{"formula": "bare Mo(110)", "case": "reaction CoCp(CO)2 → C7H4CoO2* + H* (by C-H scission; CoCp(CO)2 = dicarbonyl(cyclopentadienyl)cobalt), 1.12 nm² cell, gas at 10 Pa", "xc": "transition-state theory on r2SCAN+rVV10", "remark": "this method missed its lab check on sticking probabilities; a structure isn't fully relaxed; the adsorbed molecule has a nearly broken bond; with estimated vibrations", "k_B T² d ln k/dT for the reaction from the adsorbed state at 250 °C [eV]": 0.71, "log10 of the prefactor of the reaction from the adsorbed state in s⁻¹ at 250 °C": 13.3, "log10 of the surface reaction rate constant relative to the adsorbed state, k in s⁻¹, T = 250 °C": 6.5}
{"formula": "amorphous SiO2 with 4.1 OH per nm²", "case": "MoO2Cl2 adsorbed on a full inhibitor layer of phenylphosphonic acid (bound by PhPO3H2 + OH* → PC6H6O3* + H2O; 3.4 per nm²), less one molecule per cell,, 1.45 nm² cell", "xc": "optB88-vdW//r2SCAN+rVV10", "remark": "not checked against measurements; one patch of a glass that a learned potential made; the slab has a lower form", "non-dissociative adsorption energy (negative if bound) [eV]": -1.42}
{"formula": "Cu(100) (clean surface)", "case": "reaction C4H9S* → C4H8 + SH* at a full inhibitor layer of butanethiol (bound by BuSH → C4H9S* + ½ H2; 5.9 per nm²), 1.01 nm² cell", "xc": "transition-state theory on rev-vdW-DF2//r2SCAN+rVV10", "remark": "r2SCAN+rVV10 missed its lab check on layers' densities and losses; with estimated vibrations", "Arrhenius activation energy in the forward direction at 250 °C [eV]": 1.46, "log10[k₊ (s⁻¹)] for the forward reaction at 250 °C": -0.6, "common logarithm of the rate coefficient for the reverse process (per second) at 250 °C": 8.6}
{"formula": "clean (100) surface of TiN", "case": "reaction [C6H6N]* + AlHMe2 → Me* + [C6H6N]AlHMe* (AlHMe2 = hydridodimethylaluminium) at a full inhibitor layer of aniline (bound by aniline → C6H6N* + ½ H2; 4.5 per nm²), less one molecule per cell,, 1.78 nm² cell, gas at 10 Pa", "xc": "transition-state theory on rev-vdW-DF2//r2SCAN+rVV10", "remark": "not checked against measurements; a lower path may exist; from a constrained structure, not a true saddle; in the adsorbed product the ligand only bridges to the surface; its electronic state is in doubt; the top may be a constrained point on the way into the layer; the top of the way in, as none of the reaction's own was located; with estimated vibrations", "common logarithm of the rate coefficient for the reverse process (per second) at 250 °C": 5.4}
{"formula": "bare cubic TaN(100), distorted", "case": "MoCl5 adsorbed on a full inhibitor layer of pyridine (bound by pyridine → C5H4N* + ½ H2; 5.2 per nm²), less one molecule per cell,, 1.54 nm² cell, gas at 10 Pa", "xc": "transition-state theory on r2SCAN+rVV10", "remark": "not checked against measurements; each molecule is taken to wait as the bound ion; the adsorbed precursor is ionized, so this holds only at about one per cell; the ideal slab's distortion is peculiar to this cell; with estimated vibrations", "log10(equilibrium coverage) of the molecularly adsorbed species at 400 °C, as a fraction of sites and with reactions neglected": 0.0}
{"formula": "bare W(110)", "case": "reaction [C6H5N]H* + Hf(NMe2)4 → [C6H5N]Hf(NMe2)3* + HNMe2 (Hf(NMe2)4 = tetrakis(dimethylamido)hafnium) at a full inhibitor layer of aniline (bound by aniline → C6H6N* + ½ H2; 2.7 per nm²), less one molecule per cell,, 1.48 nm² cell, gas at 10 Pa", "xc": "transition-state theory on rev-vdW-DF2//r2SCAN+rVV10", "remark": "not checked against measurements; its electronic state is in doubt; with estimated vibrations", "base-10 logarithm of the per-site net rate in s⁻¹ at 150 °C, assuming no competing reactions": -1.7, "base-10 logarithm of the per-site net rate in s⁻¹ at 250 °C, assuming no competing reactions": -2.6, "base-10 logarithm of the per-site net rate in s⁻¹ at 350 °C, assuming no competing reactions": -3.3}
{"formula": "H–Si(110) (every top-layer Si singly H-terminated)", "case": "reaction Si3H8 → SiH2(SiH3)* + SiH3* (opening one of the surface's Si-Si bonds), 1.25 nm² cell", "xc": "rev-vdW-DF2//r2SCAN+rVV10", "remark": "r2SCAN+rVV10 missed its lab check on barriers", "activation energy E_a referenced to the adsorbed state [eV]": 2.85, "TS energy relative to separated reactants [eV]": 2.48}
{"formula": "a-Al2O3 (7.2 OH/nm²)", "case": "reaction O-[C4H11Si]* + MoO2Cl2 → O-MoOCl2(O[C4H11Si])* at a full inhibitor layer of butylsilane (bound by SiH3(nBu) + H* → SiC4H11* + H2; 2.7 per nm²), less one molecule per cell,, 1.11 nm² cell", "xc": "r2SCAN+rVV10", "remark": "an unconfirmed saddle; one patch of a glass that a learned potential made; the slab has a lower form", "Bader atomic charge of the Si atom taking part in the reaction, at the transition state [e]": 2.98, "Bader atomic charge of the Mo atom taking part in the reaction, at the transition state [e]": 2.57}
{"formula": "amorphous WO3 with 4.1 OH per nm² (a model of tungsten's native oxide)", "case": "reaction O-H* + Ru(EtCp)(dmpd) → O-Ru(dmpd)* + EtCpH (Ru(EtCp)(dmpd) = (2,4-dimethylpentadienyl)(ethylcyclopentadienyl)ruthenium), 1.46 nm² cell, gas at 10 Pa", "xc": "transition-state theory on r2SCAN+rVV10", "remark": "this method missed its lab check on sticking probabilities; one patch of a glass that a learned potential made", "log10 of the prefactor of the reaction from the adsorbed state in s⁻¹ at 250 °C": 12.9, "log10 of the surface reaction rate constant relative to the adsorbed state, k in s⁻¹, T = 250 °C": 5.5}
{"formula": "ruthenium (0001) surface with an ordered (2×2) oxygen adlayer in hcp hollows at 1/4 monolayer coverage", "case": "reaction MoCl5 → MoCl4* + Cl*, 1.01 nm² cell, gas at 10 Pa", "xc": "transition-state theory on optB88-vdW//r2SCAN+rVV10", "remark": "r2SCAN+rVV10 missed its lab check on sticking probabilities", "k_B T² d ln k/dT for the reaction from the adsorbed state at 250 °C [eV]": 0.09, "log10 of the surface reaction rate constant relative to the adsorbed state, k in s⁻¹, T = 250 °C": 11.8, "common logarithm of the rate coefficient for the reverse process (per second) at 250 °C": 8.1, "log10 of the reaction probability at 250 °C": 0.0}
{"formula": "amorphous Si3N4 surface with 4.3 NH2 nm⁻² and 4.3 NH nm⁻²", "case": "bis(ethylcyclopentadienyl)ruthenium adsorbed on a full inhibitor layer of (3-aminopropyl)triethoxysilane (bound by APTES → SiC9H22NO3* + H*; 1.7 per nm²), 1.16 nm² cell, gas at 10 Pa", "xc": "transition-state theory on rev-vdW-DF2//r2SCAN+rVV10", "remark": "not checked against measurements; one patch of a glass that a learned potential made; the reference layer relaxed to a lower form; the slab has a lower form; with estimated vibrations", "log10(equilibrium coverage) of the molecularly adsorbed species at 250 °C, as a fraction of sites and with reactions neglected": -7.7}
{"formula": "Co(0001) (clean surface)", "case": "dicarbonyl(cyclopentadienyl)cobalt adsorbed on a full inhibitor layer of butanethiol (bound by BuSH → C4H9S* + ½ H2; 6.1 per nm²), less one molecule per cell,, 1.47 nm² cell", "xc": "rev-vdW-DF2//r2SCAN+rVV10", "remark": "not checked against measurements", "non-dissociative adsorption energy (negative if bound) [eV]": -0.27}